ωB97M-V/SMD//B3LYP-D4 gives the breaking of the Si-N bond by F⁻(aq) in silicon nitride modeled as the cluster Si(NH<sub>2</sub>)<sub>3</sub>-N(SiH<sub>3</sub>)<sub>2</sub> (1 M etchant, 3 more waters treated explicitly, associative channel) (remark: this method missed its lab check; ωB97M-V's Si-N barriers are far below those from measured etch rates) a Gibbs energy barrier at 25 °C (largest rise from the reactants or any minimum reached first) of 85.8 kJ/mol, a log10 of the Eyring rate per bond in s⁻¹ (25 °C, 1 mol/L of etchant) of -2.2 and a log10 of the second-order Eyring rate constant per bond in L mol⁻¹ s⁻¹ (25 °C, dilute limit) of -2.2. LC-ωPBE-D3(BJ)/SMD//B3LYP-D4 predicts that H<sub>2</sub>SO<sub>4</sub>-mediated Si–O bond scission in the SiO<sub>2</sub> model cluster SiF<sub>3</sub>-OSi(OH)<sub>3</sub> in water (1 M pre-complexed etchant, +3 explicit H2O, associative route, alternative to the lowest route found) (remark: this method missed its lab check; rough, as a constrained structure stands in for a saddle) has a Gibbs energy barrier at 25 °C (largest rise from the reactants or any minimum reached first) of 60.0 kJ/mol. LC-ωPBE-D3(BJ)/SMD//B3LYP-D4 gives the aqueous-phase H<sub>2</sub>O<sub>2</sub>/HCl oxidation of the Si–Si bond in a Si(OH)<sub>3</sub>-SiH<sub>3</sub> cluster representing silicon (microsolvated by 3 additional waters, 1 M etchant with its components preassociated, oxidation via a stepwise route) (remark: this method missed its lab check) a Gibbs energy barrier at 25 °C (largest rise from the reactants or any minimum reached first) of 107.0 kJ/mol and a log10 of the Eyring rate per bond in s⁻¹ (25 °C, 1 mol/L of preassociated etchant) of -6.0. ωB97M-V/SMD//B3LYP-D4 predicts that the aqueous cleavage of the Si-N bond of Si(NHSiH3)2(NH2)-NH2 (a cluster model of silicon nitride) by H3PO4 (3 further explicit waters, etchant at 1 mol/L, an alternative to the lowest path found, associative path) (remark: this method missed its lab check; rough, as a constrained structure stands in for a saddle; ωB97M-V's Si-N barriers are far below those from measured etch rates) has a Gibbs energy barrier at 25 °C (largest rise from the reactants or any minimum reached first) of 23.9 kJ/mol. ωB97M-V/SMD//B3LYP-D4 predicts that Si–O bond cleavage in SiF<sub>3</sub>-OSiH<sub>3</sub> (a cluster model of SiO<sub>2</sub>) by H<sub>2</sub>F<sub>3</sub>⁻ in aqueous solution (1 M etchant, 3 more waters treated explicitly, associative channel) (remark: this method missed its lab check) has a Gibbs energy barrier at 25 °C (largest rise from the reactants or any minimum reached first) of 24.5 kJ/mol and a log10 of the Eyring rate per bond in s⁻¹ (25 °C, 1 mol/L of etchant) of 8.5. ωB97M-V/C-PCM//B3LYP-D4 predicts that aqueous-phase Si–N bond cleavage by H2O, aided by H<sub>3</sub>PO<sub>4</sub>, in the SiO_xN_y model cluster Si(OSiH<sub>3</sub>)(NH<sub>2</sub>)<sub>2</sub>-NHSiH<sub>3</sub> (1 M etchant, 3 more waters treated explicitly, associative channel) (remark: this method missed its lab check; probably overstates the barrier, as another protonated group would leave first; ωB97M-V's Si-N barriers are far below those from measured etch rates) has a Gibbs energy barrier at 25 °C (largest rise from the reactants or any minimum reached first, even off the path) of 96.3 kJ/mol and a log10 of the Eyring rate per bond in s⁻¹ (25 °C, 1 mol/L of etchant) of -4.1. ωB97M-V/SMD//B3LYP-D4 gives HCl-mediated Si–O bond scission in the SiO<sub>2</sub> model cluster Si(OSiH<sub>3</sub>)<sub>2</sub>(OH)-OSiH<sub>3</sub> in water (1 M pre-complexed etchant, +3 explicit H2O, associative route, alternative to the lowest route found) (remark: this method missed its lab check) a Gibbs energy barrier at 25 °C (largest rise from the reactants or any minimum reached first) of 88.8 kJ/mol. ωB97M-V/C-PCM//B3LYP-D4 gives HF-mediated Si–N bond scission in the SiCN model cluster Si(OH)<sub>3</sub>-NHCH<sub>3</sub> in water (1 M etchant, 3 more waters treated explicitly, associative channel) (remark: this method missed its lab check; ωB97M-V's Si-N barriers are far below those from measured etch rates) a Gibbs energy barrier at 25 °C (largest rise from the reactants or any minimum reached first) of 20.2 kJ/mol and a log10 of the Eyring rate per bond in s⁻¹ (25 °C, 1 mol/L of etchant) of 9.3. ωB97M-V/C-PCM//B3LYP-D4 predicts that the aqueous cleavage of the Si-O bond of SiF2-O in the ring SiF2O(SiH2O)3 (a cluster model of SiO2) by HF (microsolvated by 3 extra waters, 1 mol/L etchant, associative route, not the most favorable path found) (remark: this method missed its lab check) has a Gibbs energy barrier at 25 °C (largest rise from the reactants or any minimum reached first) of 49.2 kJ/mol. ωB97M-V/SMD//B3LYP-D4 gives the aqueous cleavage of the Si-C bond of Si(CH2SiH3)(OH)2-CH2SiH3 (a cluster model of SiC or SiCO) by water (helped by H2PO4⁻) (3 additional explicit water molecules, 1 M etchant, direct pathway without an adduct, not the lowest path found) (remark: this method missed its lab check) a Gibbs energy barrier at 25 °C (largest rise from the reactants or any minimum reached first) of 162.4 kJ/mol. LC-ωPBE-D3(BJ)/SMD//B3LYP-D4 predicts that the aqueous cleavage of the Si-O bond of Si(CH3)(OH)2-OSiH3 (a cluster model of a low-k organosilicate) by water (helped by H2SO4) (3 further explicit waters, etchant at 1 mol/L, its parts already together, associative path) (remark: this method missed its lab check) has a Gibbs energy barrier at 25 °C (largest rise from the reactants or any minimum reached first) of 79.4 kJ/mol and a log10 of the Eyring rate per bond in s⁻¹ (25 °C, 1 mol/L of preassociated etchant) of -1.1. DLPNO-CCSD(T)/CBS//B3LYP-D4 plus ωB97M-V/SMD solvation gives Si–Si bond breaking by HF attack on SiH(SiH<sub>3</sub>)<sub>2</sub>-SiH<sub>3</sub> in water (cluster model for Si) (direct mechanism with no adduct intermediate, 3 additional explicit waters, etchant concentration 1 mol/L) (remark: this method missed its lab check) a Gibbs energy barrier at 25 °C (largest rise from the reactants or any minimum reached first) of 135.5 kJ/mol and a log10 of the Eyring rate per bond in s⁻¹ (25 °C, 1 mol/L of etchant) of -10.9. PBE0-D3(BJ)/SMD//B3LYP-D4 gives the aqueous cleavage of the Si-O bond of Si(CH2Cl)(OH)2-OSiH3 (a cluster model of a low-k film or a silane's monolayer) by HF2⁻ (1 M etchant, 3 more waters treated explicitly, associative channel) (remark: this method missed its lab check) a Gibbs energy barrier at 25 °C (largest rise from the reactants or any minimum reached first) of 59.5 kJ/mol and a log10 of the Eyring rate per bond in s⁻¹ (25 °C, 1 mol/L of etchant) of 2.4. LC-ωPBE-D3(BJ)/SMD//B3LYP-D4 predicts that the aqueous oxidation of the Ge-S bond of GeH2(OH)-SGeH3 (a cluster model of GeS2) by Br2 (3 further explicit waters, etchant at 1 mol/L, multistep oxidation) (remark: this method missed its lab check; the vibrations don't confirm a saddle; B3LYP-D4 and ωB97M-V disagree, so the saddle may be misplaced) has a Gibbs energy barrier at 25 °C (largest rise from the reactants or any minimum reached first) of 38.9 kJ/mol and a log10 of the Eyring rate per bond in s⁻¹ (25 °C, 1 mol/L of etchant) of 6.0. DLPNO-CCSD(T)/CBS//B3LYP-D4 plus ωB97M-V/SMD solvation predicts that the cleavage of the W–O bond by aqueous F⁻ in the WO<sub>2</sub>(OH)-OWO<sub>2</sub>OH cluster model of WO<sub>3</sub> (3 added explicit waters, c(etchant) = 1 mol/L, via initial addition of the new group to the metal) (remark: this method missed its lab check; the metal has fewer neighbors than in many solids, so may react far more easily than its film; the metal may hold too few waters; ωB97M-V's barriers on metals are below measured ones; forms with a further bridge, which can be much lower, were left out) has a Gibbs energy barrier at 25 °C (largest rise from the reactants or any minimum reached first) of 29.8 kJ/mol and a log10 of the Eyring rate per bond in s⁻¹ (25 °C, 1 mol/L of etchant) of 7.6. ωB97M-V/SMD//B3LYP-D4 gives the wet-etch step in which HF and H<sub>3</sub>O⁺ in water jointly break the Ga-N bond of the GaN cluster model Ga(OH)<sub>2</sub>(H<sub>2</sub>O)-NHGa(OH)<sub>2</sub>(H<sub>2</sub>O) (pathway with the new ligand coordinating to the metal first, 3 additional explicit waters, preformed etchant complex at 1 mol/L) (remark: this method missed its lab check; the metal has fewer neighbors than in many solids, so may react far more easily than its film; the metal may hold too few waters; ωB97M-V's barriers on metals are below measured ones; forms with a further bridge, which can be much lower, were left out) a Gibbs energy barrier at 25 °C (largest rise from the reactants or any minimum reached first) of 77.4 kJ/mol and a log10 of the Eyring rate per bond in s⁻¹ (25 °C, 1 mol/L of preassociated etchant) of -0.8.